At the r2SCAN level, KAlTe2 (space group Immm) shows a calculated minimum direct band gap of 2.149 eV.
According to r2SCAN, InFeRuTa (space group F-43m) (on the lattice of TaRuFeAl) (remark: doubtful: the gap is so narrow that the bands may be crossed or inverted) has a calculated minimum direct band gap of 0.102 eV.
At the HSE06 level, TiMgO3 (space group Cmcm) (on the lattice of MgSiO3) shows a calculated minimum direct band gap of 3.348 eV. As measured, unstrained TiMgO3 (R-3) has a band gap of 3.7 eV (298 K).
According to HSE06+D3(BJ), C2As2F12N2Te4 (space group P21/c) has a calculated minimum direct band gap of 2.160 eV.